compound & symmetry & case & method & result \\
\hline
Ta$_{3}$VC$_{2}$ & Pm, No. 6 & - & DFT (PBEsol) & electronic density of states near the Fermi level (within about 0.2 eV) 0.330 states/eV per atom; modulus of rigidity (Hill average) 135.0 GPa; Young's modulus E in the Hill approximation 344.7 GPa; Drude plasma energy ħω_p averaged over directions 3.005 eV; mean ρ$_{0}$ × λ over crystal directions 23.38 10⁻¹⁶ Ω m²; Poisson's ratio (Hill) 0.276 \\
Mn2Ge & P63/mmc & -1% biaxial strain in the (0001) plane & DFT (PBEsol) & electronic density of states near the Fermi level (within about 0.2 eV) 0.943 states/eV per atom; spin polarization around the Fermi energy -22.40 %; largest atomic spin magnetic moment 2.071 μ_B; strain energy per atom 3.554 meV atom⁻¹; mean biaxial stress (tension positive) -4.842 GPa \\
MgAg$_{2}$Al$_{2}$ & C2/m, No. 12 & external pressure of 1.5 GPa & r²SCAN+rVV10 & electronic density of states near the Fermi level (within about 0.2 eV) 0.239 states/eV per atom \\
TaW$_{2}$Ga & P4/mmm, No. 123 & in the unit cell of TaV$_{2}$Ga & DFT (PBEsol) & electronic density of states near the Fermi level (within about 0.2 eV) 0.715 states/eV per atom; mean Fermi velocity ⟨v$_{F}$⟩ 3.883 10⁵ m/s; Drude plasma energy ħω_p averaged over directions 5.071 eV; ab-plane unscreened plasma frequency 4.120 eV; Drude plasma energy ħω_p along the c axis 6.573 eV; mean ρ$_{0}$ × λ over crystal directions 9.409 10⁻¹⁶ Ω m² \\
V$_{2}$CuC & R-3m, No. 166 & - & mBEEF & electronic density of states near the Fermi level (within about 0.2 eV) 0.783 states/eV per atom; mean Fermi velocity ⟨v$_{F}$⟩ 2.784 10⁵ m/s \\
NbVPd2 & P4/mmm & on the lattice of TaNbPd2 & DFT (LDA) & electronic density of states near the Fermi level (within about 0.2 eV) 1.017 states/eV per atom; mean Fermi velocity ⟨v$_{F}$⟩ 3.597 10⁵ m/s \\
ScAgCuIn & F-43m & - & hybrid DFT (HSE06) & electronic density of states near the Fermi level (within about 0.2 eV) 0.300 states/eV per atom; mean Fermi velocity ⟨v$_{F}$⟩ 7.320 10⁵ m/s; modulus of rigidity (Hill average) 37.33 GPa; Young's modulus E in the Hill approximation 98.97 GPa; C11 115.1 GPa; C12 84.23 GPa \\
Al & P6/mmm, No. 191 & - & DFT (PBEsol) & electronic density of states near the Fermi level (within about 0.2 eV) 0.435 states/eV per atom; mean Fermi velocity ⟨v$_{F}$⟩ 13.85 10⁵ m/s \\